Simulation summary

InGeO3 (C2/m, monoclinic), carriers: electrons by PBEsol, with HSE06's band energies -> electron mobility from full matrix elements, along the best axis 100 cm²/(V s), weighted electron mobility, the mobility times the density-of-states mass to the power 3/2 69 cm²/(V s), momentum relaxation time of electrons 26 fs, size of the Seebeck coefficient with 10¹⁸ electrons per cm³, by that model 410 μV/K, acoustic phonons' share of the electrons' resistance, to the nearest 5% 5 %, electrons' density-of-states mass on HSE06's bands 0.80 mₑ
MgAl2GeN4 (Pmn2_1, orthorhombic), carriers: electrons by PBEsol, with HSE06's band energies -> electron mobility from full matrix elements, along the best axis 740 cm²/(V s), weighted electron mobility, the mobility times the density-of-states mass to the power 3/2 100 cm²/(V s), momentum relaxation time of electrons 110 fs, size of the Seebeck coefficient with 10¹⁸ electrons per cm³, by that model 300 μV/K, acoustic phonons' share of the electrons' resistance, to the nearest 5% 40 %, electrons' density-of-states mass on HSE06's bands 0.29 mₑ